| crystal | space group | method | remark | Debye temperature from elastic constants [K] |
|---|---|---|---|---|
| Ca4MgS5 | Immm | r2SCAN | - | 482.4 |
| TiTaMo3 | Fmm2 | PBEsol | - | 364.7 |
| MgZnIn | P-6m2 | PBEsol | - | 136.1 |
| ordered Mg0.25Hg0.25Zn0.5Te | P3m1 | PBEsol | - | 178.9 |
| Ti6C3S2 | C2/m | MACE-MPA-0 (machine-learned potential) | - | 622.9 |
| Ta2Ti3Ru7 | P3m1 | PET-OMat-S (machine-learned potential) | - | 272.2 |
| K2MgSnS4 | I-42m | PBEsol | - | 260.2 |
| Sc2Pt4AlGe | Amm2 | PBEsol | - | 296.1 |
| V2Se3 | P2_1/m | r2SCAN | - | 301.0 |
| Li5Sc3 | Cmmm | r2SCAN | - | 345.2 |
| FeNi4Al3 | Cmmm | PBEsol | not the ground state | 448.0 |
| ordered Mg0.75Cd0.25S | P-43m | PET-OMat-S (machine-learned potential) | - | 304.4 |
| Ti2Ru3Sb2 | R3m | PBEsol | - | 407.1 |
| Pb3S2Se | C2/c | PBEsol | - | 221.1 |
| V10Mn | C2/m | PBEsol | - | 352.3 |
| NbWMo4 | Cmm2 | PBEsol | - | 424.3 |
| LaAl3S6 | R3 | PET-MAD-S 1.6 (machine-learned potential) | - | 377.5 |
| HfNb2Mo | P4/mmm | PBEsol | - | 282.9 |
| V3GaC | Cmcm | PBEsol | - | 557.4 |
| Cu2RhTi2Al | I4/mmm | MACE-MPA-0 (machine-learned potential) | - | 365.6 |
| Pb3Si3C4Ge2 | Cm | PET-OMat-S (machine-learned potential) | - | 257.3 |
| ordered Ba1.5Sr1.5Mg | Immm | PBEsol | - | 149.4 |
| Y5ZrSb6 | C2/m | PBEsol | - | 275.9 |
| Hf3Zr3GaBi2 | P-62m | PET-OMAD-S (machine-learned potential) | - | 253.3 |